Relaxed structures from a DFT study of Cd on Ga's site at the Ga core of the 30° Shockley partial in GaAs (F-43m)

They can include metastable forms and reference structures, such as a clean host or a free molecule. Learned potentials proposed many of the starting structures, and made any amorphous part.

The defect in the dipole's cell (As288CdGa287, charge +1), relaxed in r2SCAN:
576
Lattice="21.4436 -19.6645 0.9696 20.3312 19.6645 -0.8532 0 0 16.0337" pbc="T T T"
As 12.494 9.402 -0.356
Ga 28.72 10.228 -0.282
As 17.195 6.133 -0.18
Ga 26.454 6.944 -0.199
As 19.487 9.396 -0.164
As 26.424 9.393 -0.206
Ga 14.829 10.209 -0.234
Ga 21.802 10.21 -0.157
As 14.853 12.67 -0.211
Ga 24.112 13.48 -0.152
As 21.912 2.852 -0.06
Ga 17.261 3.683 -0.111
Ga 24.214 3.673 -0.085
As 24.151 6.124 -0.143
Ga 19.514 6.943 -0.146
As 21.803 12.664 -0.126
Ga 17.183 13.486 -0.137
As 17.246 15.945 -0.055
As 24.136 15.933 -0.08
Ga 19.58 16.779 -0.027
As 12.969 -0.455 0.144
As 19.728 -0.413 0.077
Ga 15.214 0.415 0.059
Ga 22.03 0.401 0.065
Ga 12.987 -2.915 0.288
Ga 26.86 -2.869 0.255
As 29.294 -6.946 0.411
As 31.655 -3.591 0.416
Ga 10.728 -6.301 0.468
Ga 31.622 -6.078 0.505
As 10.756 -3.893 0.475
As 8.391 -7.004 0.597
Ga 6.099 -2.898 0.717
Ga 34.053 -2.897 0.81
As 6.14 -0.425 0.856
Ga 3.902 0.444 0.961
As 34.446 -0.494 1.109
As 41.223 -0.422 1.094
Ga 38.934 0.414 1.148
As 4.22 2.885 1.198
Ga 6.582 3.685 1.265
As 6.636 6.141 1.37
Cd 32.234 0.612 1.544
Ga 34.528 3.818 1.456
As 34.557 6.244 1.513
Ga 8.981 6.922 1.561
Ga 11.326 10.24 1.623
As 11.428 2.808 1.685
As 32.23 3.142 1.658
As 13.689 6.128 1.726
Ga 29.91 7 1.681
As 29.892 9.439 1.701
As 9.582 -0.62 1.763
Ga 13.743 3.673 1.802
Ga 27.665 3.693 1.843
As 27.621 6.145 1.8
Ga 16.017 6.943 1.809
As 16 9.399 1.785
As 22.959 9.391 1.844
Ga 18.325 10.212 1.838
Ga 25.267 10.205 1.807
As 25.261 12.656 1.834
As 18.433 2.857 1.917
As 25.38 2.855 1.925
Ga 20.743 3.673 1.929
As 20.678 6.125 1.867
Ga 22.989 6.939 1.859
As 18.338 12.669 1.868
Ga 20.658 13.487 1.889
Ga 25.53 0.403 2.041
As 20.709 15.943 1.968
Ga 23.026 16.775 1.953
As 30.02 -0.466 2.088
As 16.278 -0.414 2.119
As 23.228 -0.419 2.07
Ga 11.766 0.396 2.077
Ga 18.575 0.409 2.078
As 18.735 -16.786 2.19
Ga 21.049 -15.956 2.165
As 21.108 -13.502 2.244
As 21.047 -3.681 2.198
Ga 16.41 -2.866 2.22
Ga 23.359 -2.87 2.204
Ga 23.428 -12.687 2.259
Ga 16.527 -12.634 2.296
As 16.515 -10.193 2.328
As 23.446 -10.232 2.29
Ga 18.823 -9.39 2.287
Ga 25.77 -9.426 2.336
As 25.756 -6.972 2.313
As 18.794 -6.941 2.274
Ga 21.106 -6.132 2.261
As 14.117 -3.701 2.307
As 28.038 -3.716 2.299
Ga 30.353 -2.87 2.345
Ga 14.156 -6.153 2.35
Ga 28.08 -6.166 2.387
Ga 9.555 -3.008 2.406
As 30.447 -10.267 2.49
Ga 11.876 -9.433 2.463
As 11.861 -6.992 2.494
As 32.788 -6.948 2.545
Ga 7.231 -6.197 2.614
As 7.25 -3.754 2.667
Ga 7.494 0.415 2.743
Ga 35.132 -6.178 2.76
As 35.185 -3.72 2.84
Ga 37.534 -2.892 2.926
As 2.835 -0.425 2.97
Ga 0.553 0.422 3.026
As 37.758 -0.429 3.14
Ga 35.49 0.439 3.146
As 7.797 2.827 3.258
As 35.618 2.899 3.421
Ga 33.386 6.997 3.545
Ga 10.171 3.583 3.611
As 10.164 6.068 3.598
Ga 31.047 3.829 3.664
As 31.059 6.25 3.694
Ga 12.493 6.925 3.704
As 12.494 9.399 3.655
Ga 28.732 10.232 3.72
As 14.928 2.854 3.85
As 17.19 6.125 3.83
Ga 26.458 6.954 3.807
As 19.489 9.394 3.844
As 26.43 9.403 3.801
Ga 14.827 10.209 3.779
As 14.848 12.672 3.805
As 21.916 2.854 3.944
As 28.812 2.889 3.863
Ga 17.254 3.671 3.901
Ga 24.214 3.676 3.92
As 24.156 6.127 3.862
Ga 19.511 6.939 3.863
Ga 21.805 10.211 3.851
As 21.816 12.667 3.88
Ga 17.178 13.485 3.873
Ga 24.129 13.488 3.855
As 24.181 15.947 3.925
Ga 28.908 0.439 4.027
As 17.233 15.944 3.957
Ga 19.563 16.775 3.984
As 19.766 -0.418 4.073
As 26.642 -0.425 4.102
Ga 15.058 0.41 4.092
Ga 22.058 0.404 4.057
As 22.187 -16.782 4.164
Ga 24.516 -15.953 4.18
Ga 17.597 -15.949 4.211
As 17.578 -3.688 4.221
As 24.533 -3.692 4.233
Ga 19.879 -2.868 4.192
As 12.734 -0.435 4.2
As 17.645 -13.492 4.287
As 24.583 -13.5 4.267
Ga 19.957 -12.677 4.258
Ga 26.916 -12.692 4.334
As 19.968 -10.221 4.289
Ga 15.351 -9.406 4.346
Ga 22.285 -9.409 4.291
As 15.327 -6.959 4.339
As 22.266 -6.954 4.275
Ga 17.632 -6.139 4.28
Ga 24.586 -6.148 4.303
Ga 12.941 -2.882 4.3
Ga 26.854 -2.878 4.268
As 13.049 -10.234 4.433
As 26.946 -10.232 4.355
As 29.287 -6.953 4.42
As 31.626 -3.622 4.422
Ga 29.28 -9.425 4.468
Ga 10.67 -6.137 4.485
Ga 31.618 -6.106 4.517
As 10.637 -3.659 4.498
As 8.382 -6.987 4.603
Ga 6.169 -2.9 4.719
Ga 33.988 -2.885 4.824
As 6.417 -0.438 4.814
Ga 4.092 0.417 4.932
As 34.269 -0.415 5.143
As 41.148 -0.424 5.114
Ga 38.865 0.424 5.176
As 4.251 2.873 5.197
Ga 6.599 3.675 5.259
As 6.647 6.135 5.367
Ga 34.541 3.769 5.472
As 34.532 6.204 5.535
Ga 32.19 0.667 5.616
Ga 8.987 6.922 5.563
Ga 11.328 10.242 5.633
As 11.387 2.785 5.716
As 32.214 3.05 5.674
As 13.678 6.111 5.739
Ga 29.896 7.016 5.712
As 29.887 9.45 5.714
Ga 13.725 3.648 5.82
As 27.611 6.151 5.812
Ga 16.01 6.932 5.818
As 15.999 9.39 5.792
Ga 18.324 10.207 5.844
Ga 25.266 10.2 5.816
As 25.256 12.649 5.847
As 18.439 2.856 5.923
As 25.364 2.856 5.936
Ga 20.748 3.672 5.937
Ga 27.647 3.703 5.862
As 20.681 6.123 5.873
Ga 22.991 6.937 5.865
As 22.959 9.388 5.852
As 18.342 12.664 5.871
Ga 20.662 13.486 5.891
Ga 23.034 16.782 5.944
As 20.717 15.943 5.963
As 16.303 -0.42 6.066
As 23.185 -0.425 6.091
As 30.113 -0.416 6.074
Ga 18.594 0.408 6.05
Ga 25.468 0.404 6.074
As 18.718 -16.781 6.204
Ga 21.038 -15.951 6.177
As 21.038 -3.688 6.212
Ga 16.411 -2.871 6.213
Ga 23.348 -2.876 6.216
As 21.103 -13.497 6.256
Ga 16.51 -12.66 6.309
Ga 23.424 -12.677 6.269
As 16.503 -10.213 6.343
As 23.449 -10.222 6.299
Ga 18.813 -9.402 6.3
Ga 25.775 -9.415 6.348
As 18.786 -6.951 6.289
As 25.768 -6.956 6.324
Ga 14.161 -6.158 6.345
Ga 21.098 -6.14 6.274
As 14.119 -3.707 6.285
As 28.059 -3.679 6.315
Ga 11.629 0.384 6.273
Ga 11.875 -9.437 6.437
As 11.864 -6.998 6.434
Ga 28.096 -6.144 6.399
Ga 30.397 -2.872 6.379
As 30.45 -10.267 6.498
As 32.787 -6.947 6.559
Ga 7.226 -6.21 6.632
Ga 9.524 -3.007 6.623
As 7.226 -3.771 6.712
Ga 35.123 -6.149 6.765
As 35.16 -3.679 6.852
Ga 37.518 -2.883 6.933
As 2.869 -0.416 6.905
Ga 7.356 0.436 6.941
Ga 0.58 0.422 6.975
As 37.67 -0.417 7.154
As 9.52 -0.614 7.253
Ga 35.378 0.458 7.271
As 7.762 2.854 7.286
As 35.601 2.907 7.469
Ga 10.151 3.602 7.633
As 10.156 6.08 7.61
Ga 33.372 7.006 7.566
Ga 31.043 3.778 7.735
As 31.059 6.215 7.691
Ga 12.49 6.929 7.713
As 12.495 9.402 7.663
Ga 28.719 10.229 7.731
As 17.197 6.129 7.836
Ga 26.449 6.946 7.826
As 26.423 9.394 7.812
Ga 14.828 10.214 7.78
As 14.853 12.679 7.799
As 14.95 2.852 7.857
As 28.792 2.892 7.871
Ga 17.262 3.68 7.905
Ga 24.21 3.674 7.938
As 24.147 6.125 7.874
Ga 19.516 6.941 7.87
As 19.489 9.394 7.852
Ga 21.804 10.207 7.859
As 21.806 12.661 7.888
Ga 17.185 13.488 7.874
Ga 24.114 13.478 7.863
As 17.247 15.946 7.949
As 24.139 15.932 7.933
Ga 28.917 0.451 8.041
As 21.91 2.851 7.957
Ga 19.58 16.78 7.981
As 19.723 -0.416 8.092
As 26.65 -0.422 8.078
Ga 15.216 0.414 8.075
Ga 22.023 0.4 8.081
As 22.195 -16.783 8.16
Ga 17.588 -15.951 8.23
Ga 24.525 -15.955 8.176
As 17.561 -3.684 8.232
As 24.532 -3.691 8.241
Ga 19.865 -2.867 8.202
As 12.971 -0.456 8.161
As 17.638 -13.496 8.302
As 24.588 -13.501 8.266
Ga 19.952 -12.679 8.269
Ga 26.923 -12.699 8.335
As 19.967 -10.224 8.299
Ga 22.284 -9.41 8.301
As 22.267 -6.956 8.284
Ga 17.619 -6.137 8.291
Ga 24.587 -6.146 8.312
Ga 12.988 -2.916 8.305
Ga 26.849 -2.872 8.283
As 13.027 -10.213 8.443
As 26.95 -10.235 8.362
Ga 15.338 -9.405 8.357
As 15.311 -6.955 8.351
As 29.29 -6.948 8.432
Ga 29.282 -9.422 8.475
Ga 10.728 -6.302 8.485
Ga 31.62 -6.094 8.529
As 10.757 -3.894 8.492
As 31.643 -3.609 8.453
As 8.39 -7.003 8.611
Ga 6.101 -2.898 8.731
Ga 34.001 -2.81 8.863
As 6.145 -0.425 8.867
Ga 3.91 0.445 8.969
As 41.206 -0.419 9.089
Ga 38.912 0.417 9.142
As 34.137 -0.357 9.244
As 4.224 2.886 9.213
Ga 6.585 3.686 9.281
As 6.639 6.143 9.387
Ga 34.486 3.762 9.514
As 34.526 6.199 9.547
Ga 8.983 6.925 9.578
Ga 11.329 10.244 9.642
As 11.429 2.808 9.702
As 32.187 3.005 9.708
As 13.691 6.128 9.743
Ga 29.896 7.015 9.707
As 29.887 9.449 9.715
As 9.583 -0.62 9.779
Ga 13.745 3.673 9.819
As 27.615 6.143 9.822
Ga 16.019 6.942 9.823
As 16.003 9.397 9.795
Ga 25.266 10.206 9.825
As 18.434 2.856 9.935
As 25.374 2.857 9.949
Ga 20.744 3.673 9.949
Ga 27.664 3.691 9.903
As 20.678 6.124 9.885
Ga 22.988 6.939 9.879
As 22.958 9.391 9.862
Ga 18.326 10.212 9.851
As 18.341 12.668 9.879
As 25.26 12.657 9.851
Ga 20.66 13.487 9.901
As 30.033 -0.412 10.039
As 20.712 15.943 9.976
Ga 23.028 16.775 9.964
As 16.278 -0.415 10.136
As 23.207 -0.422 10.091
Ga 11.767 0.396 10.094
Ga 18.576 0.409 10.097
Ga 25.499 0.405 10.075
As 18.73 -16.787 10.207
Ga 21.046 -15.955 10.179
As 21.04 -3.686 10.216
Ga 16.409 -2.866 10.237
Ga 23.351 -2.873 10.225
As 21.106 -13.501 10.261
Ga 16.501 -12.661 10.322
Ga 23.428 -12.684 10.275
As 16.502 -10.214 10.348
As 23.449 -10.229 10.307
Ga 18.812 -9.402 10.306
As 18.788 -6.951 10.292
As 25.764 -6.961 10.332
Ga 21.099 -6.139 10.279
As 14.117 -3.702 10.324
As 28.046 -3.687 10.325
Ga 25.774 -9.419 10.354
Ga 14.155 -6.154 10.368
Ga 28.089 -6.145 10.409
Ga 9.555 -3.007 10.423
Ga 30.363 -2.834 10.371
Ga 32.162 0.663 10.408
As 30.45 -10.264 10.508
Ga 11.874 -9.433 10.482
As 11.86 -6.993 10.511
As 32.794 -6.943 10.565
Ga 7.229 -6.194 10.628
As 7.248 -3.751 10.682
Ga 35.135 -6.155 10.763
As 35.194 -3.694 10.839
Ga 7.493 0.414 10.76
Ga 37.55 -2.889 10.934
As 2.842 -0.425 10.973
Ga 0.564 0.424 11.018
As 37.788 -0.433 11.132
Ga 35.507 0.378 11.205
As 7.797 2.826 11.275
As 35.62 2.863 11.457
Ga 10.171 3.583 11.627
As 10.165 6.068 11.614
Ga 33.378 7 11.574
Ga 31.081 3.859 11.727
As 31.048 6.272 11.703
Ga 12.493 6.925 11.721
As 12.495 9.399 11.672
Ga 28.727 10.243 11.734
As 17.19 6.126 11.846
Ga 26.457 6.954 11.832
As 26.428 9.404 11.819
Ga 14.83 10.207 11.786
As 14.854 12.667 11.803
As 14.928 2.854 11.867
As 28.843 2.867 11.885
Ga 17.253 3.672 11.918
Ga 24.215 3.675 11.947
As 24.154 6.128 11.882
Ga 19.51 6.941 11.881
As 19.488 9.396 11.861
Ga 21.804 10.213 11.869
As 21.813 12.67 11.897
Ga 17.183 13.482 11.886
Ga 24.127 13.491 11.872
As 24.178 15.949 11.941
As 21.916 2.855 11.965
As 17.244 15.938 11.965
Ga 19.571 16.773 11.993
As 19.763 -0.417 12.094
As 26.633 -0.422 12.111
Ga 15.058 0.411 12.109
Ga 22.054 0.404 12.083
Ga 28.916 0.391 12.067
As 22.19 -16.78 12.174
Ga 17.583 -15.954 12.229
Ga 24.518 -15.951 12.192
As 17.577 -3.688 12.238
Ga 19.877 -2.868 12.21
As 12.734 -0.434 12.217
As 17.642 -13.498 12.306
As 24.587 -13.497 12.281
Ga 19.954 -12.679 12.274
Ga 26.919 -12.687 12.349
As 19.966 -10.223 12.306
Ga 22.283 -9.409 12.307
As 22.265 -6.955 12.292
Ga 17.631 -6.139 12.297
Ga 24.585 -6.147 12.321
As 24.53 -3.693 12.251
Ga 12.941 -2.881 12.316
Ga 26.847 -2.869 12.295
As 26.951 -10.225 12.372
Ga 15.35 -9.405 12.364
As 15.327 -6.959 12.356
As 29.298 -6.938 12.436
As 31.66 -3.587 12.437
As 13.049 -10.232 12.451
Ga 29.285 -9.413 12.484
Ga 10.669 -6.134 12.501
Ga 31.628 -6.074 12.529
As 10.636 -3.656 12.515
As 8.379 -6.978 12.618
Ga 6.167 -2.9 12.736
Ga 34.047 -2.85 12.848
As 6.413 -0.437 12.83
Ga 4.086 0.418 12.947
Ga 32.266 0.662 12.908
As 41.192 -0.428 13.109
As 34.402 -0.43 13.237
Ga 38.926 0.424 13.158
As 4.249 2.873 13.212
Ga 6.597 3.675 13.275
As 6.647 6.135 13.383
Ga 34.52 3.764 13.486
As 34.54 6.203 13.551
Ga 8.987 6.924 13.578
Ga 11.327 10.247 13.647
As 11.386 2.785 13.733
As 32.235 2.994 13.672
Ga 29.888 7.04 13.717
As 29.883 9.468 13.726
Ga 13.724 3.648 13.837
As 13.678 6.111 13.756
As 27.616 6.142 13.827
Ga 16.009 6.934 13.834
As 15.997 9.392 13.806
Ga 25.265 10.203 13.834
As 18.438 2.858 13.941
Ga 27.673 3.684 13.874
As 20.68 6.125 13.892
Ga 22.99 6.938 13.884
As 22.957 9.39 13.87
Ga 18.323 10.208 13.861
As 18.34 12.666 13.89
As 25.254 12.651 13.865
Ga 20.66 13.488 13.909
As 30.262 -0.345 14.038
As 25.378 2.857 13.956
Ga 20.747 3.673 13.955
As 20.714 15.945 13.983
Ga 23.031 16.782 13.963
As 16.303 -0.419 14.084
As 23.194 -0.423 14.112
Ga 18.594 0.41 14.07
Ga 25.482 0.404 14.095
As 18.73 -16.779 14.212
Ga 21.043 -15.948 14.188
As 21.039 -3.686 14.229
Ga 16.412 -2.869 14.23
Ga 23.349 -2.873 14.234
As 21.109 -13.495 14.269
Ga 16.51 -12.656 14.326
Ga 23.428 -12.674 14.284
As 23.453 -10.219 14.314
Ga 18.815 -9.399 14.316
As 18.788 -6.948 14.305
As 25.777 -6.949 14.339
Ga 21.099 -6.138 14.29
As 14.119 -3.704 14.302
As 28.081 -3.662 14.325
Ga 11.626 0.385 14.29
As 16.506 -10.209 14.36
Ga 25.779 -9.408 14.364
As 11.864 -6.992 14.45
Ga 14.161 -6.154 14.36
Ga 28.105 -6.126 14.413
Ga 30.409 -2.788 14.364
As 30.451 -10.266 14.512
Ga 11.875 -9.429 14.452
As 32.79 -6.94 14.57
Ga 9.522 -3.006 14.641
Ga 7.225 -6.209 14.652
As 7.223 -3.77 14.73
Ga 35.139 -6.179 14.77
As 35.204 -3.729 14.843
Ga 37.547 -2.887 14.947
As 2.869 -0.416 14.926
Ga 0.58 0.424 14.997
Ga 7.349 0.435 14.96
As 37.814 -0.43 15.148
Ga 35.56 0.439 15.221
As 9.516 -0.613 15.271
As 7.758 2.853 15.303
As 35.626 2.9 15.465
Ga 10.149 3.601 15.65
As 10.155 6.079 15.626
Ga 33.376 7.021 15.568
Ga 31.079 3.806 15.693
As 31.061 6.239 15.679
Ga 12.488 6.929 15.729
As 14.949 2.852 15.874
As 28.833 2.88 15.883
Ga 29.001 0.424 16.026
As 26.7 -0.417 16.082
As 22.194 -16.781 16.177
Ga 24.524 -15.955 16.193
Ga 17.596 -15.946 16.24
As 17.563 -3.68 16.249
Ga 19.868 -2.864 16.219
As 17.651 -13.491 16.313
As 24.589 -13.5 16.282
Ga 19.961 -12.674 16.283
As 19.973 -10.22 16.314
Ga 22.288 -9.407 16.316
As 22.272 -6.952 16.299
Ga 17.622 -6.132 16.307
Ga 24.591 -6.143 16.325
As 24.54 -3.687 16.254
Ga 26.923 -12.699 16.351
As 26.951 -10.235 16.378
Ga 15.342 -9.397 16.371
As 15.314 -6.948 16.366
As 13.03 -10.199 16.455
Ga 29.284 -9.421 16.489
